rev-vdW-DF2 run on the reaction BH3* → BH2* + H* on Mo(110) precovered with 8.9 Cl per nm², 1.12 nm² cell finished: length of the breaking B-H bond in the transition state = 1.77 angstrom, magnitude of the TS imaginary frequency with the slab atoms held fixed = 665 1/cm, net charge on the adsorbate at the saddle point (Bader partitioning) = -0.80 e, zero-point energy contribution to the forward activation barrier = -0.06 eV